Within DFT (r2SCAN), a (010) slab of monoclinic ZnSnCdO3 [P2_1/m] (6.6 Å thick film) is found to have a surface energy of 0.7 J/m2. Within DFT (r2SCAN), the (001) surface of GaNbO4 [P2/c] (7.4 Å film) is found to have a surface energy of 1.5 J/m2. A (10-10) slab of trigonal Al2Ga3SbN3As3 [P31m] (5.1 Å thick film) was studied in DFT (r2SCAN), where its surface energy equals 0.3 J/m2. Within hybrid DFT (HSE06), the (100) surface of MgLaCu2Al [I-4m2] (4.1 Å film) (remark: doubtful: it includes the strain energy of another functional's geometry) is found to have a surface energy of 1.1 J/m2. A (0001) slab of rhombohedral NiCo2V [R-3m] (17.9 Å thick film) was studied in DFT (r2SCAN) (remark: doubtful), where its surface energy equals 2.7 J/m2. Within PET-OMAD-S (machine-learned potential), a (010) slab of orthorhombic WTiB2 [Pmc2_1] (4.5 Å thick film) is found to have a surface energy of 3.9 J/m2. A (001) slab of orthorhombic CuZrGe [Pnma] (11.0 Å thick film) was studied in DFT-PBEsol, where its surface energy equals 2.3 J/m2. Within PET-MAD-S 1.6 (machine-learned potential), a (11-20) slab of trigonal Ta2CN [P3m1] (6.5 Å thick film) is found to have a surface energy of 1.9 J/m2. Within optB86b-vdW, a (110) slab of cubic NiRuY2 [Fm-3m] (9.5 Å thick film) (remark: doubtful: it includes the strain energy of another functional's geometry) is found to have a surface energy of 1.6 J/m2. Within DFT-PBEsol, a (001) slab of orthorhombic BiLi9Sb2 [Immm] (20.8 Å thick film) is found to have a surface energy of 0.6 J/m2. Within EAM (force field), a (110) slab of tetragonal CuPd2Fe [P4/mmm] (5.8 Å thick film) is found to have a surface energy of 1.7 J/m2. Within WC, the (100) surface of MgCu5 [C2/m] (15.5 Å film) (remark: doubtful: it includes the strain energy of another functional's geometry) is found to have a surface energy of 2.1 J/m2. The (100) surface of In4PAs2Sb [I-42m] (9.2 Å film) was studied in r2SCAN+D3(BJ), where its surface energy equals 1.1 J/m2. The (100) surface of CsCu2Cl2I [P21/m] (21.2 Å film) was studied in r2SCAN+SOC (remark: doubtful: it includes the strain energy of another functional's geometry), where its surface energy equals 0.1 J/m2. Within DFT-PBEsol, the (100) surface of Ni3Sn [I4/mmm] (3.8 Å film) is found to have a surface energy of 1.8 J/m2. Within PET-OMat-S (machine-learned potential), a (001) slab of monoclinic Al2V5 [C2/m] (13.2 Å thick film) is found to have a surface energy of 2.4 J/m2.